DFT results

defect chalcopyrite CdAl2Te4 in I-4, neutral Al vacancy (site 1 of 2), 35-atom cell, from the pure elements / MACE-MPA-0 (machine-learned potential) / defect formation enthalpy ΔH_f: 2.36 eV
B2NP in R3m, (11-20) surface, 4.3 Å film / HSE03 (remark: doubtful: the step to a band edge, which was taken from another method's bands, may not hold here) / theoretical band gap E_g: 0.00 eV